Task: estimate the SCAN result for orthorhombic Nb$_2$VHfN$_4$ in Pmm2.
Answer: average DOS within approximately ±0.2 eV of the Fermi level 0.433 states/eV per atom

Task: estimate the PBE result for tetragonal CuGdLaO$_4$ in I4mm.
Answer: lattice constant a 3.963 angstrom, unit cell dimension c 12.32 angstrom, ρ 7.270 g/cm^3, average nearest-neighbor distance 2.173 angstrom, minimum first-shell coordination distance d$_{min}$ of Cu 1.982 angstrom and distance from copper to the furthest atom in its first coordination sphere 1.982 angstrom

Q: What does PBEsol give for orthorhombic WTiO$_5$ in Amm2 ((001)-plane biaxial strain: +1.2%) (remark: doubtful: the average over energy may be far from the value at the Fermi level itself, and can even change the other way)?
A: The average DOS within approximately ±0.2 eV of the Fermi level is 0.085 states/eV per atom.

Task: estimate the r²SCAN result for orthorhombic Al$_2$GaSc$_3$N$_6$ in Amm2 ((100)-plane biaxial strain: +1.2%).
Answer: lattice constant a 4.394 angstrom, unit-cell parameter b 3.506 angstrom, unit cell dimension c 18.77 angstrom, ρ 3.935 g/cm^3, average nearest-neighbor distance 1.996 angstrom and minimum first-shell coordination distance d$_{min}$ of Sc 2.072 angstrom